| Compound | Case | Method | Remark | Thermochemical threshold Eth(0 K) [eV] |
|---|---|---|---|---|
| gas-phase dissociative ionization e⁻ + In(hfac) → In + hfac⁺ (rearranged) + 2 e⁻ | hfac: hexafluoroacetylacetonato | ωB97M-V//ωB97X-D3(BJ) | not checked against measurements | 14.22 |
| gas-phase dissociative electron attachment e⁻ + In(CH2SiMe3)Cl2 → In(CH2SiMe3)Cl⁻ + Cl | - | B2GP-PLYP-D3(BJ)//ωB97X-D3(BJ) | not checked against measurements | 1.59 |
| ion-pair production in the gas phase (e + CF3CH2OCF2CHF2 → CHF2CF2OCHCF3⁺ + H⁻ + e) | parent molecule: 1,1,2,2-tetrafluoroethyl 2,2,2-trifluoroethyl ether | PBE0-D3(BJ)//ωB97X-D3(BJ) | not checked against measurements | 11.91 |
| gas-phase dissociative ionization e⁻ + CuCp(SMe2) → Cu(SMe2)⁺ + Cp + 2 e⁻ | - | ωB97M-V//ωB97X-D3(BJ) | not checked against measurements | 8.96 |
| process LuI3(g) + e⁻ → LuI2(g) + I⁺(g) + 2e⁻ | - | B2GP-PLYP-D3(BJ)//ωB97X-D3(BJ) | not checked against measurements; includes a large, rough spin-orbit shift | 14.09 |
| gas-phase dissociative electron attachment e⁻ + CuCl(thf) → Cu(thf) + Cl⁻ | thf: tetrahydrofuran | B2GP-PLYP-D3(BJ)//ωB97X-D3(BJ) | not checked against measurements | 1.37 |
| gas-phase dissociative ionization e⁻ + SiMeBr2 → SiMeBr⁺ + Br + 2 e⁻ | - | r²SCAN-D4//ωB97X-D3(BJ) | not checked against measurements | 11.19 |
| gas-phase dissociative electron attachment e⁻ + Ga(NMe2) → Ga⁻ + NMe2 | - | r²SCAN-D4//ωB97X-D3(BJ) | not checked against measurements; an atom's spin-orbit lowering may be too small | 2.56 |
| SiCl3CH2⁺ (rearranged structure) + SiCl3⁻ ion-pair channel of electron collisions with CH2(SiCl3)2 in the gas phase | parent molecule: bis(trichlorosilyl)methane | CCSD(T)//ωB97X-D3(BJ) | not checked against measurements | 9.72 |
| gas-phase dissociative electron attachment e⁻ + Fe(C4H6)(CO) → Fe(CO)⁻ + 1,3-C4H6 | ligand: butadiene | ωB97M-V//ωB97X-D3(BJ) | not checked against measurements; spin-contaminated | 1.36 |
| ion-pair production in the gas phase (e + GeFCl2 → GeFCl⁺ + Cl⁻ + e) | - | ωB97M-V//ωB97X-D3(BJ) | not checked against measurements | 8.88 |
| gas-phase dissociative ionization e⁻ + SiCpH → SiH⁺ + Cp + 2 e⁻ | - | CCSD(T)//ωB97X-D3(BJ) | not checked against measurements | 10.99 |
| gas-phase dissociative ionization e⁻ + Zr(OiPr) → Zr + OiPr⁺ (rearranged) + 2 e⁻ | - | PBE0-D3(BJ)//ωB97X-D3(BJ) | not checked against measurements; an atom's spin-orbit lowering may be too small | 10.47 |
| dissociative attachment (e + GeF → Ge + F⁻, gas phase) | - | B2GP-PLYP-D3(BJ)//ωB97X-D3(BJ) | not checked against measurements; an atom's spin-orbit lowering may be too small | 1.91 |
| gas-phase dissociative ionization e⁻ + Nb(NtBu)H → NbH + NtBu⁺ (rearranged) + 2 e⁻ | - | ωB97M-V//ωB97X-D3(BJ) | not checked against measurements; unsure, as CCSD(T) disagrees | 11.27 |
| the gas-phase dissociative electron attachment e⁻ + GeN → Ge⁻ + N | parent molecule: germanium mononitride | CCSD(T)//ωB97X-D3(BJ) | not checked against measurements | 2.16 |
| gas-phase dissociative electron attachment e⁻ + Ta(NtBu)(NH2)3 → Ta(NH2)3⁻ + NtBu | - | PBE0-D3(BJ)//ωB97X-D3(BJ) | not checked against measurements | 6.07 |
| process GeH2(NH2)(g) + e⁻ → GeH(NH2)(g) + H⁺(g) + 2e⁻ | - | ωB97M-V//ωB97X-D3(BJ) | not checked against measurements | 15.09 |
| gas-phase dissociative ionization e⁻ + SiMe2Ph → SiMePh + CH3⁺ + 2 e⁻ | - | PBE0-D3(BJ)//ωB97X-D3(BJ) | not checked against measurements | 12.79 |
| process C2H3(g) + e⁻ → CH2C(g) + H⁺(g) + 2e⁻ | parent molecule: vinyl radical | CCSD(T)//ωB97X-D3(BJ) | not checked against measurements | 16.94 |
| formation of the SiCl3⁺/SnCl3⁻ ion pair in electron collisions with free Sn(SiCl3)Cl3 molecules | - | r²SCAN-D4//ωB97X-D3(BJ) | not checked against measurements | 6.35 |
| the gas-phase dissociative electron attachment e⁻ + IrH2F → IrH2⁻ + F | - | CCSD(T)//ωB97X-D3(BJ) | not checked against measurements; a ground state's spin is unsure | 2.93 |
| ion-pair production in the gas phase (e + SiF3(OH) → SiF2(OH)⁺ + F⁻ + e) | - | B2GP-PLYP-D3(BJ)//ωB97X-D3(BJ) | not checked against measurements | 11.82 |
| the gas-phase dissociative electron attachment e⁻ + BH2(iPr) → BH(iPr)⁻ + H | - | PBE0-D3(BJ)//ωB97X-D3(BJ) | not checked against measurements; a ground state's spin is unsure | 4.23 |
| reaction MoSF3(g) + e⁻ → MoF3(g) + S⁻(g) | - | B2GP-PLYP-D3(BJ)//ωB97X-D3(BJ) | not checked against measurements | 2.03 |
| gas-phase dissociative ionization e⁻ + WCl5(NHMe) → WCl5 + NHMe⁺ (rearranged) + 2 e⁻ | - | PBE0-D3(BJ)//ωB97X-D3(BJ) | not checked against measurements | 8.29 |
| neutral Cl loss channel in DEA to gaseous SnCl2(AsH3) leaving SnCl(AsH3)⁻ as a loosely bound complex | - | B2GP-PLYP-D3(BJ)//ωB97X-D3(BJ) | not checked against measurements | 2.83 |
| gas-phase dissociative electron attachment e⁻ + Nb(NtBu)(OH)2 → Nb(OH)2 + NtBu⁻ | - | r²SCAN-D4//ωB97X-D3(BJ) | not checked against measurements | 4.79 |
| electron-attachment-induced fragmentation of vapor-phase WF(NH2) into W(NH2)⁻ and neutral F | - | CCSD(T)//ωB97X-D3(BJ) | not checked against measurements; a ground state's spin is unsure | 5.39 |
| gas-phase dissociative ionization e⁻ + SiH(NHMe) → Si(NHMe) + H⁺ + 2 e⁻ | - | ωB97M-V//ωB97X-D3(BJ) | not checked against measurements | 16.71 |
| gas-phase dissociative ionization e⁻ + AsCl2(NHtBu) → AsCl(NHtBu)⁺ + Cl + 2 e⁻ | - | r²SCAN-D4//ωB97X-D3(BJ) | not checked against measurements | 10.07 |
| gas-phase dissociative electron attachment e⁻ + B(vinyl) → B⁻ + C2H3 | - | B2GP-PLYP-D3(BJ)//ωB97X-D3(BJ) | not checked against measurements | 3.99 |